Relaxed structures from a DFT study of the ligand transfer O* + SO2Cl2 → O-SO2Cl* + Cl*, which hands Cl to a top W atom (originally bonded to 5 O) on bare monoclinic WO3(001)

They can include metastable forms and reference structures, such as a clean host or a free molecule. Learned potentials proposed many of the starting structures, and made any amorphous part.

A slab (Cl2O98SW32), relaxed in r2SCAN+rVV10 with the first 64 atoms held:
133
Lattice="10.4162 0 0 -0.0416 10.4161 0 0 0 32.5" pbc="T T F"
O 4.424 1.112 6
O 9.318 1.441 6.007
O 9.612 6.32 6
O 4.089 6.649 6.007
W 4.149 1.048 7.661
W 9.277 1.123 7.662
O 8.126 4.812 7.746
O 2.88 4.854 7.699
W 4.048 6.331 7.662
W 9.336 6.256 7.661
O 2.897 10.02 7.746
O 8.067 10.062 7.699
O 2.665 2.281 7.782
O 5.561 5.127 7.781
O 7.852 7.489 7.782
O 0.332 10.335 7.781
O 7.856 2.3 8.171
O 0.109 2.528 8.24
O 5.28 2.561 8.194
O 0.368 5.108 8.168
O 2.628 7.508 8.171
O 5.297 7.737 8.24
O 0.051 7.769 8.194
O 5.555 10.316 8.168
W 1.564 3.659 8.407
W 6.673 3.763 8.408
W 6.751 8.867 8.407
W 1.444 8.971 8.408
O 9.296 0.739 9.964
O 3.805 1.02 9.976
O 4.067 5.947 9.964
O 8.992 6.228 9.976
O 1.916 3.687 10.095
O 6.723 4.072 10.104
O 7.103 8.895 10.095
O 1.494 9.28 10.104
W 4.215 0.994 11.665
W 9.344 1.102 11.664
O 0.459 2.131 11.727
O 5.624 2.179 11.666
O 8.207 2.538 11.728
O 0.05 4.708 11.725
W 9.402 6.202 11.665
W 4.115 6.31 11.664
O 5.646 7.339 11.727
O 0.395 7.387 11.666
O 2.979 7.746 11.728
O 5.237 9.916 11.725
O 3.039 2.491 12.233
O 5.211 4.751 12.222
O 2.626 5.152 12.223
O 8.226 7.699 12.233
O -0.018 9.959 12.222
O 7.813 10.36 12.223
W 1.601 3.622 12.293
W 6.707 3.693 12.293
O 7.883 5.107 12.284
W 6.788 8.83 12.293
W 1.478 8.902 12.293
O 2.654 10.315 12.284
O 4.554 1.029 13.857
O 9.432 1.367 13.868
O 9.741 6.237 13.857
O 4.203 6.575 13.868
O 6.742 3.252 13.976
O 1.198 3.59 13.987
O 1.511 8.459 13.976
O 6.389 8.797 13.988
W 9.465 0.917 15.549
W 4.149 0.991 15.548
O 3.061 4.718 15.545
W 4.236 6.122 15.548
O 2.718 2.131 15.599
O 8.322 4.675 15.622
O 5.744 5.081 15.614
W 9.341 6.199 15.556
O 7.915 7.344 15.617
O 3.094 9.879 15.603
O 8.247 9.929 15.552
O 0.511 10.289 15.616
O 7.97 2.084 16.117
O 5.294 2.491 16.117
O 0.487 5.124 16.123
O 2.746 7.292 16.121
O 0.074 7.698 16.131
O 5.668 10.334 16.116
O 0.132 2.439 16.184
W 6.823 3.51 16.179
W 1.537 3.619 16.175
O 5.323 7.645 16.183
W 1.6 8.721 16.176
W 6.722 8.831 16.178
O 9.45 0.529 17.735
O 3.824 0.939 17.739
O 4.228 5.722 17.72
O 9.031 6.142 17.765
O 1.972 3.586 17.859
O 6.867 3.871 17.88
O 7.133 8.822 17.868
O 1.67 9.118 17.87
W 9.508 0.835 19.432
W 4.184 0.97 19.427
W 4.283 6.045 19.414
W 9.405 6.184 19.454
O 0.439 7.326 19.493
O 0.473 2.045 19.646
O 5.639 2.086 19.599
O 0.166 4.696 19.587
O 5.661 7.257 19.62
O 3.1 7.526 19.637
O 8.315 2.306 19.673
O 5.332 9.925 19.657
O 8.263 7.559 20.031
O 3.082 2.338 20.067
O 5.372 4.688 20.061
O 2.809 5.024 20.09
O 8.049 4.964 20.113
W 1.689 8.692 20.141
O 0.151 9.891 20.059
O 7.996 10.226 20.11
W 6.915 3.491 20.166
W 1.596 3.582 20.155
W 6.783 8.785 20.159
O 2.834 10.182 20.159
O 6.86 3.188 21.83
O 1.293 3.542 21.817
O 9.946 6.152 21.806
O 1.625 8.323 21.791
O 6.484 8.694 21.82
S 9.444 6.85 22.96
O 9.254 8.251 22.963
Cl 7.733 5.941 23.472
Cl 0.243 6.328 24.46

A slab (Cl2O98SW32), relaxed in r2SCAN+rVV10 with the first 64 atoms held:
133
Lattice="10.4162 0 0 -0.0416 10.4161 0 0 0 32.5" pbc="T T F"
O 4.424 1.112 6
O 9.318 1.441 6.007
O 9.612 6.32 6
O 4.089 6.649 6.007
W 4.149 1.048 7.661
W 9.277 1.123 7.662
O 8.126 4.812 7.746
O 2.88 4.854 7.699
W 4.048 6.331 7.662
W 9.336 6.256 7.661
O 2.897 10.02 7.746
O 8.067 10.062 7.699
O 2.665 2.281 7.782
O 5.561 5.127 7.781
O 7.852 7.489 7.782
O 0.332 10.335 7.781
O 7.856 2.3 8.171
O 0.109 2.528 8.24
O 5.28 2.561 8.194
O 0.368 5.108 8.168
O 2.628 7.508 8.171
O 5.297 7.737 8.24
O 0.051 7.769 8.194
O 5.555 10.316 8.168
W 1.564 3.659 8.407
W 6.673 3.763 8.408
W 6.751 8.867 8.407
W 1.444 8.971 8.408
O 9.296 0.739 9.964
O 3.805 1.02 9.976
O 4.067 5.947 9.964
O 8.992 6.228 9.976
O 1.916 3.687 10.095
O 6.723 4.072 10.104
O 7.103 8.895 10.095
O 1.494 9.28 10.104
W 4.215 0.994 11.665
W 9.344 1.102 11.664
O 0.459 2.131 11.727
O 5.624 2.179 11.666
O 8.207 2.538 11.728
O 0.05 4.708 11.725
W 9.402 6.202 11.665
W 4.115 6.31 11.664
O 5.646 7.339 11.727
O 0.395 7.387 11.666
O 2.979 7.746 11.728
O 5.237 9.916 11.725
O 3.039 2.491 12.233
O 5.211 4.751 12.222
O 2.626 5.152 12.223
O 8.226 7.699 12.233
O -0.018 9.959 12.222
O 7.813 10.36 12.223
W 1.601 3.622 12.293
W 6.707 3.693 12.293
O 7.883 5.107 12.284
W 6.788 8.83 12.293
W 1.478 8.902 12.293
O 2.654 10.315 12.284
O 4.554 1.029 13.857
O 9.432 1.367 13.868
O 9.741 6.237 13.857
O 4.203 6.575 13.868
O 6.74 3.251 13.976
O 1.2 3.593 13.987
O 1.508 8.461 13.976
O 6.389 8.802 13.987
W 4.144 0.991 15.548
O 3.062 4.72 15.548
W 4.236 6.129 15.548
W 9.333 6.201 15.548
W 9.465 0.925 15.556
O 2.72 2.136 15.605
O 8.318 4.676 15.613
O 5.74 5.082 15.611
O 7.907 7.346 15.604
O 3.088 9.88 15.608
O 8.246 9.936 15.566
O 0.509 10.292 15.629
O 7.971 2.092 16.124
O 5.294 2.49 16.123
O 0.481 5.13 16.118
O 2.738 7.289 16.113
O 0.065 7.701 16.127
O 5.664 10.334 16.124
O 0.136 2.446 16.184
W 6.817 3.514 16.178
W 1.538 3.631 16.177
O 5.316 7.65 16.175
W 1.593 8.718 16.18
W 6.72 8.834 16.177
O 3.813 0.934 17.737
O 4.231 5.738 17.732
O 9.015 6.144 17.746
O 9.462 0.555 17.756
O 1.966 3.622 17.863
O 6.86 3.901 17.874
O 7.128 8.793 17.866
O 1.666 9.082 17.88
W 4.182 0.968 19.422
W 4.285 6.044 19.43
W 9.369 6.181 19.434
W 9.521 0.866 19.457
O 0.506 2.072 19.575
O 5.645 2.08 19.581
O 8.308 2.339 19.584
O 0.42 7.289 19.595
O 0.149 4.719 19.678
O 5.664 7.252 19.653
O 3.097 7.519 19.666
O 5.325 9.917 19.652
O 0.168 9.887 20.028
O 7.983 10.219 20.045
O 3.095 2.343 20.061
O 5.378 4.681 20.068
O 2.815 5.021 20.106
O 8.274 7.548 20.066
W 6.917 3.481 20.152
W 1.598 3.58 20.161
O 8.059 4.975 20.153
W 1.686 8.692 20.163
W 6.782 8.793 20.163
O 2.834 10.184 20.159
O 9.513 1.335 21.84
O 6.89 3.122 21.804
O 1.316 3.487 21.825
O 1.628 8.376 21.823
O 6.503 8.752 21.83
O 9.299 9.512 22.916
S 9.655 0.473 22.983
Cl 1.111 0.697 23.653
Cl 8.586 1.336 24.44

A slab (Cl2O98SW32), relaxed in r2SCAN+rVV10 with the first 64 atoms held:
133
Lattice="10.4162 0 0 -0.0416 10.4161 0 0 0 32.5" pbc="T T F"
O 4.424 1.112 6
O 9.318 1.441 6.007
O 9.612 6.32 6
O 4.089 6.649 6.007
W 4.149 1.048 7.661
W 9.277 1.123 7.662
O 8.126 4.812 7.746
O 2.88 4.854 7.699
W 4.048 6.331 7.662
W 9.336 6.256 7.661
O 2.897 10.02 7.746
O 8.067 10.062 7.699
O 2.665 2.281 7.782
O 5.561 5.127 7.781
O 7.852 7.489 7.782
O 0.332 10.335 7.781
O 7.856 2.3 8.171
O 0.109 2.528 8.24
O 5.28 2.561 8.194
O 0.368 5.108 8.168
O 2.628 7.508 8.171
O 5.297 7.737 8.24
O 0.051 7.769 8.194
O 5.555 10.316 8.168
W 1.564 3.659 8.407
W 6.673 3.763 8.408
W 6.751 8.867 8.407
W 1.444 8.971 8.408
O 9.296 0.739 9.964
O 3.805 1.02 9.976
O 4.067 5.947 9.964
O 8.992 6.228 9.976
O 1.916 3.687 10.095
O 6.723 4.072 10.104
O 7.103 8.895 10.095
O 1.494 9.28 10.104
W 4.215 0.994 11.665
W 9.344 1.102 11.664
O 0.459 2.131 11.727
O 5.624 2.179 11.666
O 8.207 2.538 11.728
O 0.05 4.708 11.725
W 9.402 6.202 11.665
W 4.115 6.31 11.664
O 5.646 7.339 11.727
O 0.395 7.387 11.666
O 2.979 7.746 11.728
O 5.237 9.916 11.725
O 3.039 2.491 12.233
O 5.211 4.751 12.222
O 2.626 5.152 12.223
O 8.226 7.699 12.233
O -0.018 9.959 12.222
O 7.813 10.36 12.223
W 1.601 3.622 12.293
W 6.707 3.693 12.293
O 7.883 5.107 12.284
W 6.788 8.83 12.293
W 1.478 8.902 12.293
O 2.654 10.315 12.284
O 4.554 1.029 13.857
O 9.432 1.367 13.868
O 9.741 6.237 13.857
O 4.203 6.575 13.868
O 6.738 3.248 13.975
O 1.2 3.59 13.987
O 1.507 8.46 13.976
O 6.388 8.802 13.987
W 4.147 0.987 15.549
O 3.061 4.72 15.542
W 4.235 6.127 15.548
W 9.333 6.197 15.548
W 9.465 0.924 15.556
O 2.722 2.134 15.608
O 8.316 4.674 15.604
O 5.739 5.082 15.608
O 7.908 7.347 15.6
O 3.089 9.878 15.606
O 8.247 9.935 15.563
O 0.509 10.291 15.626
O 7.973 2.093 16.125
O 5.295 2.487 16.124
O 0.48 5.127 16.117
O 2.739 7.29 16.115
O 0.065 7.698 16.128
O 5.667 10.332 16.121
O 0.139 2.442 16.189
W 6.816 3.513 16.176
W 1.539 3.628 16.174
O 5.318 7.649 16.178
W 1.59 8.717 16.178
W 6.723 8.83 16.177
O 3.821 0.923 17.742
O 4.232 5.733 17.727
O 8.995 6.136 17.73
O 9.459 0.545 17.756
O 1.977 3.624 17.859
O 6.858 3.906 17.87
O 7.134 8.795 17.866
O 1.66 9.09 17.877
W 4.182 0.957 19.429
W 4.286 6.056 19.422
W 9.371 6.171 19.414
W 9.521 0.879 19.453
O 0.51 2.076 19.545
O 5.637 2.081 19.587
O 8.297 2.332 19.567
O 0.157 4.72 19.642
O 0.414 7.292 19.558
O 5.668 7.255 19.638
O 3.09 7.513 19.644
O 5.334 9.915 19.668
O 0.164 9.892 20.046
O 3.087 2.332 20.062
W 6.907 3.486 20.149
W 1.608 3.583 20.146
O 5.38 4.688 20.071
O 2.822 5.016 20.11
O 8.068 4.966 20.145
O 8.28 7.539 20.061
O 7.992 10.214 20.062
W 1.672 8.69 20.154
W 6.797 8.792 20.163
O 2.838 10.166 20.158
O 9.509 1.406 21.81
O 6.894 3.131 21.801
O 1.285 3.496 21.805
O 1.61 8.327 21.804
O 6.53 8.719 21.832
O 1.221 0.683 22.888
S 10.237 0.876 22.932
Cl 9.297 9.573 23.43
Cl 9.764 2.058 24.474

A slab (Cl2O98SW32), relaxed in r2SCAN+rVV10 with the first 64 atoms held:
133
Lattice="10.4162 0 0 -0.0416 10.4161 0 0 0 32.5" pbc="T T F"
O 4.424 1.112 6
O 9.318 1.441 6.007
O 9.612 6.32 6
O 4.089 6.649 6.007
W 4.149 1.048 7.661
W 9.277 1.123 7.662
O 8.126 4.812 7.746
O 2.88 4.854 7.699
W 4.048 6.331 7.662
W 9.336 6.256 7.661
O 2.897 10.02 7.746
O 8.067 10.062 7.699
O 2.665 2.281 7.782
O 5.561 5.127 7.781
O 7.852 7.489 7.782
O 0.332 10.335 7.781
O 7.856 2.3 8.171
O 0.109 2.528 8.24
O 5.28 2.561 8.194
O 0.368 5.108 8.168
O 2.628 7.508 8.171
O 5.297 7.737 8.24
O 0.051 7.769 8.194
O 5.555 10.316 8.168
W 1.564 3.659 8.407
W 6.673 3.763 8.408
W 6.751 8.867 8.407
W 1.444 8.971 8.408
O 9.296 0.739 9.964
O 3.805 1.02 9.976
O 4.067 5.947 9.964
O 8.992 6.228 9.976
O 1.916 3.687 10.095
O 6.723 4.072 10.104
O 7.103 8.895 10.095
O 1.494 9.28 10.104
W 4.215 0.994 11.665
W 9.344 1.102 11.664
O 0.459 2.131 11.727
O 5.624 2.179 11.666
O 8.207 2.538 11.728
O 0.05 4.708 11.725
W 9.402 6.202 11.665
W 4.115 6.31 11.664
O 5.646 7.339 11.727
O 0.395 7.387 11.666
O 2.979 7.746 11.728
O 5.237 9.916 11.725
O 3.039 2.491 12.233
O 5.211 4.751 12.222
O 2.626 5.152 12.223
O 8.226 7.699 12.233
O -0.018 9.959 12.222
O 7.813 10.36 12.223
W 1.601 3.622 12.293
W 6.707 3.693 12.293
O 7.883 5.107 12.284
W 6.788 8.83 12.293
W 1.478 8.902 12.293
O 2.654 10.315 12.284
O 4.554 1.029 13.857
O 9.432 1.367 13.868
O 9.741 6.237 13.857
O 4.203 6.575 13.868
O 6.737 3.249 13.971
O 1.177 3.583 13.979
O 1.513 8.453 13.97
O 6.383 8.788 13.999
W 9.46 0.915 15.548
W 4.126 1.004 15.542
O 2.678 2.099 15.537
O 3.066 4.686 15.483
O 8.265 9.905 15.505
O 8.326 4.664 15.627
O 5.738 5.091 15.63
W 4.202 6.097 15.555
W 9.351 6.189 15.581
O 7.91 7.329 15.609
O 3.111 9.861 15.582
O 0.518 10.303 15.589
O 7.946 2.064 16.078
O 5.269 2.495 16.077
O 0.519 5.12 16.114
O 2.743 7.291 16.115
O 0.077 7.709 16.102
W 6.711 8.826 16.071
O 5.696 10.327 16.078
O 0.115 2.442 16.203
W 6.815 3.505 16.156
W 1.533 3.599 16.155
O 5.338 7.66 16.183
W 1.597 8.734 16.154
O 9.406 0.532 17.715
O 3.843 0.937 17.683
O 4.155 5.737 17.709
O 2.077 3.538 17.801
O 9.128 6.127 17.76
O 7.207 8.864 17.82
O 1.632 9.185 17.828
O 6.846 3.806 17.857
O 5.76 7.227 19.291
W 4.243 0.856 19.369
W 9.53 0.912 19.404
O 0.249 4.54 19.392
W 4.251 6.146 19.404
O 0.502 7.294 19.423
O 0.574 1.974 19.513
W 9.572 5.98 19.489
O 3.096 7.593 19.455
O 5.328 9.831 19.476
O 5.679 2.006 19.61
O 8.349 2.282 19.694
W 6.957 8.692 19.731
O 8.034 4.913 19.942
O 8.306 7.564 19.877
O 5.355 4.679 19.99
O 3.188 2.313 20.078
W 1.763 3.502 20.112
W 6.824 3.523 20.14
O 2.802 5.035 20.062
W 1.609 8.709 20.087
O 0.092 9.884 20.1
O 2.827 10.196 20.091
O 7.941 10.186 20.065
O 4.487 6.797 21.578
O 6.295 8.452 21.6
O 1.319 3.447 21.736
O 1.677 8.305 21.719
O 6.847 3.259 21.808
Cl 9.861 6.091 21.857
S 5.385 7.557 22.435
Cl 6.671 6.225 23.172
O 4.799 8.294 23.487

A slab (Cl2O98SW32), relaxed in r2SCAN+rVV10 with the first 64 atoms held:
133
Lattice="10.4162 0 0 -0.0416 10.4161 0 0 0 32.5" pbc="T T F"
O 4.424 1.112 6
O 9.318 1.441 6.007
O 9.612 6.32 6
O 4.089 6.649 6.007
W 4.149 1.048 7.661
W 9.277 1.123 7.662
O 8.126 4.812 7.746
O 2.88 4.854 7.699
W 4.048 6.331 7.662
W 9.336 6.256 7.661
O 2.897 10.02 7.746
O 8.067 10.062 7.699
O 2.665 2.281 7.782
O 5.561 5.127 7.781
O 7.852 7.489 7.782
O 0.332 10.335 7.781
O 7.856 2.3 8.171
O 0.109 2.528 8.24
O 5.28 2.561 8.194
O 0.368 5.108 8.168
O 2.628 7.508 8.171
O 5.297 7.737 8.24
O 0.051 7.769 8.194
O 5.555 10.316 8.168
W 1.564 3.659 8.407
W 6.673 3.763 8.408
W 6.751 8.867 8.407
W 1.444 8.971 8.408
O 9.296 0.739 9.964
O 3.805 1.02 9.976
O 4.067 5.947 9.964
O 8.992 6.228 9.976
O 1.916 3.687 10.095
O 6.723 4.072 10.104
O 7.103 8.895 10.095
O 1.494 9.28 10.104
W 4.215 0.994 11.665
W 9.344 1.102 11.664
O 0.459 2.131 11.727
O 5.624 2.179 11.666
O 8.207 2.538 11.728
O 0.05 4.708 11.725
W 9.402 6.202 11.665
W 4.115 6.31 11.664
O 5.646 7.339 11.727
O 0.395 7.387 11.666
O 2.979 7.746 11.728
O 5.237 9.916 11.725
O 3.039 2.491 12.233
O 5.211 4.751 12.222
O 2.626 5.152 12.223
O 8.226 7.699 12.233
O -0.018 9.959 12.222
O 7.813 10.36 12.223
W 1.601 3.622 12.293
W 6.707 3.693 12.293
O 7.883 5.107 12.284
W 6.788 8.83 12.293
W 1.478 8.902 12.293
O 2.654 10.315 12.284
O 4.554 1.029 13.857
O 9.432 1.367 13.868
O 9.741 6.237 13.857
O 4.203 6.575 13.868
O 6.75 3.245 13.97
O 1.186 3.588 13.996
O 1.513 8.458 13.97
O 6.368 8.791 13.98
W 4.149 0.994 15.546
O 2.691 2.108 15.546
O 3.094 4.686 15.506
W 4.24 6.118 15.548
O 8.242 9.905 15.49
W 9.441 0.887 15.555
O 8.338 4.671 15.641
O 5.761 5.099 15.589
W 9.327 6.222 15.579
O 7.891 7.332 15.607
O 3.103 9.866 15.589
O 0.51 10.297 15.631
O 7.962 2.079 16.107
O 5.275 2.505 16.059
W 6.82 3.513 16.148
W 1.528 3.61 16.056
O 0.534 5.115 16.08
O 2.732 7.262 16.089
O 0.074 7.714 16.099
O 5.673 10.348 16.098
O 0.141 2.456 16.187
O 5.307 7.657 16.19
W 1.617 8.717 16.165
W 6.703 8.836 16.159
O 9.38 0.51 17.709
O 3.82 0.973 17.705
O 4.229 5.743 17.724
O 9.154 6.168 17.749
O 2.082 3.597 17.798
O 6.772 3.864 17.841
O 7.143 8.869 17.832
O 1.73 9.083 17.852
O 0.588 2.004 19.259
W 9.547 0.866 19.411
W 4.149 0.974 19.407
O 0.159 4.609 19.396
W 4.368 6.082 19.421
O 8.345 2.371 19.495
W 9.356 6.269 19.526
O 5.751 7.245 19.536
O 0.524 7.286 19.474
O 5.652 2.045 19.634
O 5.309 9.905 19.607
W 1.61 3.621 19.67
O 3.168 7.489 19.787
O 7.953 5.011 19.89
O 8.299 7.69 19.896
O 0.157 9.859 19.932
O 3.094 2.347 20.01
O 2.755 4.98 20.007
W 6.937 3.467 20.096
O 5.327 4.674 20.106
W 6.786 8.884 20.127
O 2.839 10.17 20.109
O 7.97 10.303 20.097
W 1.675 8.658 20.153
O 9.807 1.497 21.591
O 1.079 3.26 21.57
O 7.045 3.203 21.759
O 1.549 8.398 21.809
O 6.504 8.706 21.781
Cl 9.833 5.974 21.852
S 0.551 2.032 22.298
O 1.587 1.128 22.643
Cl 10.213 2.859 23.939

A slab (Cl2O98SW32), relaxed in r2SCAN+rVV10 with the first 64 atoms held:
133
Lattice="10.4162 0 0 -0.0416 10.4161 0 0 0 32.5" pbc="T T F"
O 4.424 1.112 6
O 9.318 1.441 6.007
O 9.612 6.32 6
O 4.089 6.649 6.007
W 4.149 1.048 7.661
W 9.277 1.123 7.662
O 8.126 4.812 7.746
O 2.88 4.854 7.699
W 4.048 6.331 7.662
W 9.336 6.256 7.661
O 2.897 10.02 7.746
O 8.067 10.062 7.699
O 2.665 2.281 7.782
O 5.561 5.127 7.781
O 7.852 7.489 7.782
O 0.332 10.335 7.781
O 7.856 2.3 8.171
O 0.109 2.528 8.24
O 5.28 2.561 8.194
O 0.368 5.108 8.168
O 2.628 7.508 8.171
O 5.297 7.737 8.24
O 0.051 7.769 8.194
O 5.555 10.316 8.168
W 1.564 3.659 8.407
W 6.673 3.763 8.408
W 6.751 8.867 8.407
W 1.444 8.971 8.408
O 9.296 0.739 9.964
O 3.805 1.02 9.976
O 4.067 5.947 9.964
O 8.992 6.228 9.976
O 1.916 3.687 10.095
O 6.723 4.072 10.104
O 7.103 8.895 10.095
O 1.494 9.28 10.104
W 4.215 0.994 11.665
W 9.344 1.102 11.664
O 0.459 2.131 11.727
O 5.624 2.179 11.666
O 8.207 2.538 11.728
O 0.05 4.708 11.725
W 9.402 6.202 11.665
W 4.115 6.31 11.664
O 5.646 7.339 11.727
O 0.395 7.387 11.666
O 2.979 7.746 11.728
O 5.237 9.916 11.725
O 3.039 2.491 12.233
O 5.211 4.751 12.222
O 2.626 5.152 12.223
O 8.226 7.699 12.233
O -0.018 9.959 12.222
O 7.813 10.36 12.223
W 1.601 3.622 12.293
W 6.707 3.693 12.293
O 7.883 5.107 12.284
W 6.788 8.83 12.293
W 1.478 8.902 12.293
O 2.654 10.315 12.284
O 4.554 1.029 13.857
O 9.432 1.367 13.868
O 9.741 6.237 13.857
O 4.203 6.575 13.868
O 6.757 3.253 13.972
O 1.173 3.584 13.978
O 1.534 8.462 13.971
O 6.372 8.795 13.997
W 9.459 0.895 15.545
O 2.666 2.091 15.529
O 3.065 4.668 15.48
W 4.202 6.076 15.54
O 8.261 9.886 15.507
W 4.181 1.1 15.565
O 5.737 5.085 15.609
W 9.407 6.287 15.592
O 7.887 7.305 15.572
O 0.519 10.298 15.596
O 8.356 4.671 15.673
O 3.136 9.876 15.651
O 5.289 2.516 16.035
O 0.082 7.734 16.049
O 7.942 2.046 16.09
W 6.919 3.563 16.14
O 0.518 5.117 16.118
O 2.726 7.264 16.108
W 1.693 8.779 16.149
W 6.692 8.811 16.059
O 5.7 10.317 16.107
O 0.103 2.436 16.201
W 1.516 3.594 16.156
O 5.311 7.655 16.162
O 9.415 0.528 17.703
O 3.864 1.024 17.717
O 4.171 5.745 17.687
O 2.068 3.542 17.801
O 6.846 3.843 17.843
O 9.15 6.183 17.777
O 7.219 8.744 17.801
O 1.64 9.127 17.844
O 5.337 9.79 19.224
W 4.31 0.848 19.397
W 9.533 0.913 19.389
O 0.249 4.56 19.417
W 4.226 6.084 19.384
O 0.59 1.974 19.483
O 5.732 2.034 19.525
W 9.581 6 19.51
O 0.516 7.303 19.487
O 5.713 7.191 19.552
O 3.127 7.549 19.63
O 8.381 2.307 19.703
W 6.94 8.705 19.708
O 8.019 4.934 19.915
O 8.286 7.583 19.922
O 5.324 4.67 20.024
O 2.815 10.183 20.013
O 7.919 10.214 19.97
O 3.203 2.316 20.095
W 1.764 3.458 20.115
W 6.841 3.53 20.128
O 2.798 5.024 20.077
W 1.616 8.733 20.137
O 0.078 9.9 20.107
O 4.961 0.495 21.637
O 6.235 8.845 21.579
O 1.304 3.407 21.735
O 6.855 3.279 21.796
O 1.656 8.409 21.788
Cl 9.775 6.091 21.884
S 5.614 9.931 22.453
Cl 7.286 0.448 23.167
O 4.915 9.353 23.535

A slab (Cl2O98SW32), relaxed in r2SCAN+rVV10 with the first 64 atoms held:
133
Lattice="10.4162 0 0 -0.0416 10.4161 0 0 0 32.5" pbc="T T F"
O 4.424 1.112 6
O 9.318 1.441 6.007
O 9.612 6.32 6
O 4.089 6.649 6.007
W 4.149 1.048 7.661
W 9.277 1.123 7.662
O 8.126 4.812 7.746
O 2.88 4.854 7.699
W 4.048 6.331 7.662
W 9.336 6.256 7.661
O 2.897 10.02 7.746
O 8.067 10.062 7.699
O 2.665 2.281 7.782
O 5.561 5.127 7.781
O 7.852 7.489 7.782
O 0.332 10.335 7.781
O 7.856 2.3 8.171
O 0.109 2.528 8.24
O 5.28 2.561 8.194
O 0.368 5.108 8.168
O 2.628 7.508 8.171
O 5.297 7.737 8.24
O 0.051 7.769 8.194
O 5.555 10.316 8.168
W 1.564 3.659 8.407
W 6.673 3.763 8.408
W 6.751 8.867 8.407
W 1.444 8.971 8.408
O 9.296 0.739 9.964
O 3.805 1.02 9.976
O 4.067 5.947 9.964
O 8.992 6.228 9.976
O 1.916 3.687 10.095
O 6.723 4.072 10.104
O 7.103 8.895 10.095
O 1.494 9.28 10.104
W 4.215 0.994 11.665
W 9.344 1.102 11.664
O 0.459 2.131 11.727
O 5.624 2.179 11.666
O 8.207 2.538 11.728
O 0.05 4.708 11.725
W 9.402 6.202 11.665
W 4.115 6.31 11.664
O 5.646 7.339 11.727
O 0.395 7.387 11.666
O 2.979 7.746 11.728
O 5.237 9.916 11.725
O 3.039 2.491 12.233
O 5.211 4.751 12.222
O 2.626 5.152 12.223
O 8.226 7.699 12.233
O -0.018 9.959 12.222
O 7.813 10.36 12.223
W 1.601 3.622 12.293
W 6.707 3.693 12.293
O 7.883 5.107 12.284
W 6.788 8.83 12.293
W 1.478 8.902 12.293
O 2.654 10.315 12.284
O 4.554 1.029 13.857
O 9.432 1.367 13.868
O 9.741 6.237 13.857
O 4.203 6.575 13.868
O 6.747 3.247 13.971
O 1.189 3.589 13.997
O 1.507 8.458 13.97
O 6.37 8.789 13.98
W 4.15 0.985 15.546
O 3.095 4.685 15.511
W 4.239 6.119 15.548
O 8.243 9.905 15.49
W 9.439 0.888 15.556
O 2.695 2.109 15.554
O 8.337 4.67 15.639
O 5.759 5.098 15.596
W 9.329 6.216 15.579
O 7.894 7.332 15.611
O 3.101 9.864 15.578
O 0.51 10.298 15.635
O 7.964 2.08 16.108
O 5.277 2.5 16.068
W 1.53 3.607 16.058
O 0.535 5.115 16.081
O 2.73 7.262 16.075
O 0.073 7.711 16.105
O 5.674 10.344 16.093
O 0.141 2.457 16.181
W 6.815 3.512 16.154
O 5.309 7.654 16.192
W 1.613 8.714 16.16
W 6.707 8.833 16.161
O 9.38 0.519 17.712
O 3.822 0.949 17.696
O 4.202 5.763 17.728
O 2.067 3.593 17.805
O 6.773 3.872 17.844
O 9.145 6.164 17.753
O 7.15 8.875 17.833
O 1.743 9.07 17.849
O 0.164 2.422 19.2
W 9.499 0.941 19.404
W 4.089 1.008 19.408
O 0.485 5.039 19.447
W 4.297 6.161 19.415
O 7.939 2.053 19.544
W 9.278 6.303 19.533
O 5.321 7.643 19.477
O 0.127 7.686 19.524
O 5.601 10.31 19.615
O 5.257 2.419 19.693
W 1.601 3.68 19.679
O 2.774 7.225 19.791
O 8.259 4.694 19.863
O 7.844 7.35 19.88
O 0.463 10.267 19.899
O 2.668 2.039 19.958
W 6.867 3.498 20.112
O 3.05 4.69 20.071
O 5.604 5.055 20.078
W 1.621 8.728 20.149
W 6.755 8.94 20.13
O 3.125 9.915 20.086
O 8.269 9.988 20.144
O 9.698 1.627 21.579
O 0.979 3.379 21.558
O 6.912 3.269 21.784
O 1.457 8.541 21.812
O 6.4 8.798 21.773
Cl 9.748 6.133 21.873
S 0.423 2.174 22.307
O 1.443 1.279 22.713
Cl 10.04 3.053 23.899
